DFT results

- gaseous ZrF3(thf), name: trifluoro(tetrahydrofuran)zirconium: ωB97M-V//ωB97X-D3(BJ) (remark: not checked against measurements) AEA 0.38 eV
- gaseous Ni(PF3)4, name: tetrakis(trifluorophosphine)nickel: ωB97M-V//ωB97X-D3(BJ) (remark: not checked against measurements) AEA 0.58 eV, anion vertical detachment energy 3.26 eV
- gaseous HfEt, name: ethylhafnium: B2GP-PLYP-D3(BJ)//ωB97X-D3(BJ) (remark: not checked against measurements; more diffuse functions might bind the anion more; the ion is at best metastable) AEA 0.00 eV, anion vertical detachment energy 0.04 eV
- gaseous ReO(NH2), name: amidooxorhenium: r2SCAN-D4//ωB97X-D3(BJ) (remark: not checked against measurements; a ground state's spin is unsure) AEA 1.30 eV, anion vertical detachment energy 1.59 eV
- gaseous tBuSH, name: tert-butanethiol: ωB97M-V//ωB97X-D3(BJ) (remark: not checked against measurements; the ion is at best metastable) adiabatic electron affinity for forming the anion as weakly bound fragments -0.51 eV
- gaseous SiI(NMe2)3, name: tris(dimethylamino)iodosilane: PBE0-D3(BJ)//ωB97X-D3(BJ) (remark: not checked against measurements; the ion is at best metastable; a dipole-bound anion wouldn't show in this basis) AEA -0.20 eV
- gaseous SiHMe2Cl, name: chlorodimethylsilane: ωB97M-V//ωB97X-D3(BJ) (remark: the ion is at best metastable) AEA -0.79 eV
- gaseous La(iPrCp)2, name: bis(isopropylcyclopentadienyl)lanthanum: B2GP-PLYP-D3(BJ)//ωB97X-D3(BJ) (remark: not checked against measurements; a ground state's spin is unsure) AEA 0.41 eV, anion vertical detachment energy 0.40 eV
- gaseous CF3CHCHCF2: ωB97M-V//ωB97X-D3(BJ) (remark: not checked against measurements) AEA 1.54 eV
- gaseous MoF, name: molybdenum monofluoride: CCSD(T)//ωB97X-D3(BJ) (remark: not checked against measurements; a ground state's spin is unsure) AEA 0.94 eV, anion vertical detachment energy 0.96 eV
- gaseous TiCl3(OMe2), name: trichloro(dimethyl ether)titanium: ωB97M-V//ωB97X-D3(BJ) (remark: not checked against measurements) AEA 1.56 eV
- gaseous BMe2Br, name: bromodimethylborane: B2GP-PLYP-D3(BJ)//ωB97X-D3(BJ) (remark: not checked against measurements; the ion is at best metastable) AEA -0.27 eV, anion vertical detachment energy 0.63 eV
- gaseous ZrCpBr, name: bromo(cyclopentadienyl)zirconium: CCSD(T)//ωB97X-D3(BJ) (remark: not checked against measurements; a ground state's spin is unsure) AEA 0.86 eV, anion vertical detachment energy 0.88 eV
- gaseous Nb(NtBu)H, name: (tert-butylimido)hydridoniobium: r2SCAN-D4//ωB97X-D3(BJ) (remark: not checked against measurements; a ground state's spin is unsure) AEA 0.78 eV, anion vertical detachment energy 1.15 eV
- gaseous VO(OMe)2, name: dimethoxooxovanadium: CCSD(T)//ωB97X-D3(BJ) (remark: not checked against measurements) AEA 0.97 eV
- gaseous Se2, name: diselenium: CCSD(T)//ωB97X-D3(BJ) AEA 1.94 eV
- gaseous MoOCl, name: chlorooxomolybdenum: r2SCAN-D4//ωB97X-D3(BJ) (remark: not checked against measurements; a ground state's spin is unsure) AEA 1.26 eV, anion vertical detachment energy 1.28 eV
- gaseous CH3CH2CH2CH2CH2CH2CH2: ωB97M-V//ωB97X-D3(BJ) (remark: not checked against measurements) AEA 0.04 eV
- gaseous Fe(CO)3(PH3), name: tricarbonyl(phosphine)iron: PBE0-D3(BJ)//ωB97X-D3(BJ) (remark: not checked against measurements; the double hybrid and the other functionals disagree; a ground state's spin is unsure) AEA 1.57 eV
- gaseous SiF(NEtMe), name: (ethylmethylamido)fluorosilicon: ωB97M-V//ωB97X-D3(BJ) (remark: not checked against measurements; the ion is at best metastable) AEA -0.37 eV
- gaseous Ga(SiMe3)Cl, name: chloro(trimethylsilyl)gallium: ωB97M-V//ωB97X-D3(BJ) (remark: not checked against measurements) AEA 1.76 eV
- gaseous SnH3(NHMe), name: trihydrido(methylamido)tin: B2GP-PLYP-D3(BJ)//ωB97X-D3(BJ) (remark: not checked against measurements; the ion is at best metastable) AEA -0.35 eV, anion vertical detachment energy 0.99 eV
- gaseous CFClCF: ωB97M-V//ωB97X-D3(BJ) (remark: not checked against measurements) AEA 2.57 eV
- gaseous SiMe2(iPr), name: isopropyldimethylsilicon: PBE0-D3(BJ)//ωB97X-D3(BJ) (remark: this method's mean absolute error is over its lab check's limit) AEA 0.84 eV